Simulation summary

- the reaction MoCp(CO)2(NO)* → MoCp(CO)2* + NO* on Mo(110) precovered with 6.8 O per nm², 1.75 nm² cell: r2SCAN+rVV10//rev-vdW-DF2 (remark: the same calculation in rev-vdW-DF2 missed its lab check on clean surfaces' barriers; an adsorbed state may be short-lived; only an estimate, as no saddle converged) activation energy from the adsorbed reactant 0.91 eV
- dissociation of adsorbed HCOOH into adsorbed CHOH and O on CH2CHCH2-precovered Ru(0001) (2.9 CH2CHCH2 per nm²), slab area 1.02 × 10⁻¹⁴ cm² per cell: rev-vdW-DF2 (remark: this method missed its lab check on clean surfaces' barriers) activation energy from the adsorbed reactant 0.64 eV, ΔE_TS relative to the clean surface (gas-phase reference for both) 0.11 eV
- reaction Al(dmap)Cl* → Al(dmap)* + Cl* on Al/Cu-terminated θ-CuAl2(101), dmap: 1-dimethylamino-2-propoxide: rev-vdW-DF2 (remark: this method missed its lab check) activation energy from the adsorbed reactant 0.54 eV
- surface reaction CCHC(ads) → CHC(ads) + C(ads) on oxygen-covered Ir(211) (5.5 O atoms/nm²), slab area 1.09 × 10⁻¹⁴ cm² per cell: rev-vdW-DF2 (remark: this method missed its lab check on clean surfaces' barriers) activation energy from the adsorbed reactant 1.43 eV, activation barrier for the back reaction starting from separately adsorbed products 1.95 eV, ΔE_TS relative to the clean surface (gas-phase reference for both) 0.87 eV
- reaction Rh(Me-amd)(CO)2* → Rh(Me-amd)(CO)* + CO* on Rh(111) precovered with 23.5 B per nm², 1.57 nm² cell, Me-amd: N,N'-dimethylacetamidinate: r2SCAN+rVV10//rev-vdW-DF2 (remark: the same calculation in rev-vdW-DF2 missed its lab check on clean surfaces' barriers; the surface itself rearranges; an adsorbed state may be short-lived; the layer has a lower arrangement that the search missed; the search may have missed a lower arrangement of the layer; the slab's lower magnetic state isn't used) activation energy from the adsorbed reactant 1.33 eV
- the reaction Mo(PF3)6* → Mo(PF3)5* + PF3* on Si-terminated Mo5Si3(110): RPBE//rev-vdW-DF2 (remark: the reactant is unbound in this method, so this means little) activation energy from the adsorbed reactant 1.61 eV
- the reaction Al(CH3CH(CH2)CH3)(EtCp)* → Al(EtCp)* + CH3CH(CH2)CH3* on Al-terminated NiAl(100): r2SCAN+rVV10//rev-vdW-DF2 (remark: the same calculation in rev-vdW-DF2 missed its lab check; an adsorbate's ring lies on the surface, and has nearly left its metal) activation energy from the adsorbed reactant 0.49 eV
- reaction Al(CH3)2Cl* → Al(CH3)2* + Cl* on Al-terminated RuAl(100) precovered with 1.9 chd per nm², 1.61 nm² cell, chd: 1,3-cyclohexadiene: RPBE//rev-vdW-DF2 activation energy from the adsorbed reactant 0.49 eV, TS energy vs. gas-phase reactant 0.00 eV
- dissociation of adsorbed SiBr3N(CH3)2 into adsorbed N(CH3)2 and SiBr3 on Si-terminated ZrSi2(021) (lattice parameters c < a < b): optB88-vdW//rev-vdW-DF2 (remark: the same calculation in rev-vdW-DF2 missed its lab check; only an estimate, as no saddle converged) activation energy from the adsorbed reactant 1.10 eV, TS energy vs. gas-phase reactant 0.19 eV